At the r²SCAN+rVV10 level, the etch step (*O)SiF3 + HCl(g) → *OH + SiClF3(g) (HCl breaking the last Si-O back bond) on α-cristobalite SiO2(101) with 4.9 single silanols per nm² (1.63 nm² cell) (remark: not checked against measurements) shows an adsorption energy before reaction (negative if bound) of -0.43 eV, a reaction energy (from the separated reactants to the separated products) of 0.52 eV, a reaction energy (from the separated reactants to the adsorbed products, before desorption) of 0.16 eV and a desorption energy of the gaseous product of 0.36 eV.

At the DD-r²SCAN level, an oxygen–gallium divacancy (v_O–v_Ga) in monoclinic InGaZnO₄ (IGZO) (P2/m, #10) (cation-ordered structure, lowest-energy configuration for each charge state) (remark: not checked against measurements) shows a lowest principal value of the elastic dipole (positive if it expands the crystal) (charge -1, Fermi level at the valence band top) of -1.5 eV, a middle principal value of the elastic dipole (positive if it expands the crystal) (charge -1, Fermi level at the valence band top) of 7.8 eV and a highest principal value of the elastic dipole (positive if it expands the crystal) (charge -1, Fermi level at the valence band top) of 9.3 eV.

According to HSE06, Rh on Hf's site in monoclinic HfO2 (P21/c) (net spin 2 μB at charge +1 and 1 μB at charge 0) (remark: the spin is unsure; the host also self-traps holes; such energies were too low in their lab check) has a vertical emission energy if radiative (hole capture at charge 0) of 0.17 eV and a vertical photoionization energy (hole release from charge +1) of 1.73 eV.

At the harmonic transition-state theory on r²SCAN+rVV10//rev-vdW-DF2 level, the reaction Zn(Me-amd)(C2H5)* → Zn(Me-amd)* + C2H5* on Ru(0001) (Me-amd: N,N'-dimethylacetamidinate) (remark: the same calculation in rev-vdW-DF2 missed its lab check on barriers; no saddle, as the path falls straight to the products; a reactant or product has no intact minimum) shows a log10 of the backward rate constant in s⁻¹ (300 °C, per site at unit coverages) of 7.7.